Calculated properties

B2GP-PLYP-D3(BJ)//ωB97X-D3(BJ) run on gas-phase dissociation Al(MeCp)Me → AlMe + MeCp (remark: not checked against measurements) finished: bond strength (BDE, 0 K) = 1.95 eV
rev-vdW-DF2 run on Al3Sc(111) slab with Al/Sc termination and a CH3C adsorbate layer, 1.16 nm² of surface per periodic cell finished: Φ at 6.9 adsorbates per nm² = 3.88 eV, average net Bader charge on each adsorbate at 6.9 nm^-2 = -1.99 e
HSE06 hybrid DFT run on Si (elemental silicon), nitrogen-vacancy complex (V(Si)–N(Si)), total magnetic moment 1 μB for q = 0 and 0 μB for q = -1 (remark: the spin is unsure; such barriers missed their lab check, and real ones can be far lower) finished: classical electron trapping barrier from configuration-coordinate potential energy curves, defect charge 0 before capture = 0.15 eV, Marcus barrier for electron capture in charge state 0 = 0.00 eV
RPBE//rev-vdW-DF2 run on IrO(hfac) adsorbed on the Ir(211) surface, hfac: hexafluoroacetylacetonate (remark: the same calculation in rev-vdW-DF2 missed its lab check) finished: E_form (ref. Ir(s), H2O(g), CH4(g), HF(g), H2(g)) = 12.01 eV
RPBE run on Si DB (back bonds: 2 Ge, 1 O) near the HfO2/SiO2/Si0.75Ge0.25(001) interface (Si0.75Ge0.25 pseudomorphic to Si), 0.4 Å into the Si0.75Ge0.25 from interface 4, the lower (001) face of Si0.75Ge0.25 against SiO2, total charge 0, reaction: Si-H + H′2 → Si-H′ + HH′ (remark: one path at one site in one model; the same calculation in HSE06 missed its lab check) finished: reverse barrier = 2.32 eV
r²SCAN + T-matrix and Boltzmann transport run on 3C-carborundum [F-43m], yttrium substitutional on carbon, charge state +3, off-center Y, free-carrier scattering neglected, defect concentration 1×10²⁰ cm⁻³, 300 K, RTA (remark: this method missed its lab check on dopants that give free carriers; the defect's scattering is probably a little low; may not be converged in the phonon mesh) finished: frequency below which phonons carry 50% of the heat = 1.7 THz, phonon mean free path at 50% cumulative thermal conductivity = 2500 nm
rev-vdW-DF2//r²SCAN+rVV10 run on AlN(0001) fully covered by NH2 and NH3 in a 3:1 ratio, one per top Al site, reaction N-H* + MoO2Br2 → N-MoO2Br* + HBr, cell footprint 1.00 nm² (remark: r2SCAN+rVV10 missed its lab check on barriers; includes a surface proton's move; the polar slab has an unscreened field) finished: activation energy from the adsorbed state = 0.53 eV
scalar-relativistic r²SCAN run on neutral Ir atom interacting with a neutral Pt atom in vacuum, lowest-lying state found, rV(r)/(Z_1Z_2) in atomic units (remark: not checked against measurements) finished: φ(r = 1 Å) = 0.00367